{"formula": "WSn2Se6", "sg": "P-6m2", "case": "on the lattice of WMo2Se6", "xc": "LDA", "calculated band gap [eV]": 0.00}
{"formula": "Al3GaP2Sb2", "sg": "Amm2, orthorhombic", "xc": "DD-RSH-CAM", "calculated band gap [eV]": 1.13}
{"formula": "In4GaAlAs6", "sg": "Cm", "xc": "PBE0", "calculated band gap [eV]": 1.35}
{"formula": "BiAuSr", "sg": "I4_1md, tetragonal", "xc": "GGA-PBEsol", "calculated band gap [eV]": 0.00}
{"formula": "BiRuO3", "sg": "Pm-3m, cubic", "xc": "HSE", "calculated band gap [eV]": 0.00}
{"formula": "V2ZnSe4", "sg": "C2/m, monoclinic", "case": "+1% biaxial strain in the (001) plane", "xc": "r²SCAN", "calculated band gap [eV]": 0.00}
{"formula": "AlTi2N MAX phase", "case": "+0.8% uniaxial strain along [0001]", "xc": "r²SCAN", "calculated band gap [eV]": 0.00, "experiment": "unstrained AlTi2N (MAX phase, P63/mmc): band gap 0 eV (a metal, no gap)"}
{"formula": "LuCu2As2", "sg": "P-3m1", "xc": "PBEsol+U+SOC", "calculated band gap [eV]": 0.00}
{"formula": "HfTa2Ge2", "sg": "P4/mbm", "case": "-2% uniaxial strain along [110]", "xc": "r2SCAN+SOC", "calculated band gap [eV]": 0.00}
{"formula": "Sc4Au4TeSe7", "sg": "Pm, monoclinic", "xc": "LDA", "calculated band gap [eV]": 0.74}
{"formula": "Sn8S4SeTe3", "sg": "C2/m, monoclinic", "case": "+1% uniaxial strain along [001]", "xc": "HSE", "calculated band gap [eV]": 0.00}
{"formula": "SnZnAg2S3Te", "sg": "Cm, monoclinic", "xc": "MN15", "calculated band gap [eV]": 2.31}
{"formula": "Rh2SrBaO6", "sg": "P3m1, trigonal", "xc": "HSE", "calculated band gap [eV]": 0.00}
{"formula": "GaAlZn2Ag2Se6", "sg": "P1, triclinic", "case": "-1.5% uniaxial strain along [010]", "xc": "HISS", "calculated band gap [eV]": 1.72}
{"formula": "Sn2Ag3Pd4", "sg": "C2/m, monoclinic", "xc": "GGA-PBEsol", "calculated band gap [eV]": 0.00}
{"formula": "CoRhCaP2", "sg": "I-4m2, tetragonal", "xc": "HSE", "calculated band gap [eV]": 0.00}
{"formula": "Sn3S2Te4", "sg": "P3m1, trigonal", "case": "on the lattice of Zr3S2Te4", "xc": "vdW-DF-C09", "calculated band gap [eV]": 0.00}
{"formula": "AlGaZn2La", "sg": "Imm2, orthorhombic", "case": "+1% biaxial strain in the (001) plane, other dimensions held", "xc": "AM05", "calculated band gap [eV]": 0.00}
{"formula": "Ge2As2Te5", "sg": "P-3m1, trigonal", "case": "+0.5% uniaxial strain along [0001]", "xc": "B3LYP", "calculated band gap [eV]": 1.04}
{"formula": "ordered Mg0.5Zn0.5Pd", "sg": "P4/mmm, tetragonal", "case": "P4/mmm order with 67% unlike pairs", "xc": "MS0", "calculated band gap [eV]": 0.00}
{"formula": "ZnO", "sg": "R3m, rhombohedral", "xc": "HSE", "calculated band gap [eV]": 2.45, "experiment": "ZnO (hexagonal): band gap 3.3 eV (298 K, direct, approximate)"}
{"formula": "ScSCl", "sg": "R3m, rhombohedral", "xc": "HSE06+D3", "calculated band gap [eV]": 3.80}
{"formula": "ordered MgS0.5Te0.5", "sg": "P1, triclinic", "xc": "HSE", "calculated band gap [eV]": 2.69}
{"formula": "Ir2CoAl3", "sg": "P4/mmm", "xc": "LAK", "calculated band gap [eV]": 0.00}